r²SCAN molecular dynamics predicts that one impact of a neutral 5 eV H atom on bare Si(100), with buckled dimers (p(2×2)) (incident along the normal, on a line that passes 1.79 Å from Si at the top and 0.84 Å from Si 1.4 Å below the top, slab at 0 K, depths below the host's highest atom, negative above it) (remark: the total energy wasn't well conserved; one trajectory, not a mean) has a gain in potential energy (at 11.8 fs) of -0.40 eV, a gain in potential energy (at 13.8 fs) of -1.09 eV, a gain in potential energy (at 29.5 fs) of 4.50 eV, a gain in potential energy (at 31.3 fs) of 0.06 eV, a gain in potential energy (at 54 fs) of 0.43 eV and a gain in potential energy (at 78 fs) of 1.06 eV. r²SCAN molecular dynamics gives one impact of a neutral 25 eV He atom on clean W(100) (incident along the normal, on a line that passes 0.35 Å from W 1.5 Å below the top and 1.87 Å from W 3.1 Å below the top, slab at 0 K, depths below the host's highest atom, negative above it) (remark: one trajectory, not a mean) a gain in potential energy (at 76.4 fs) of 1.81 eV.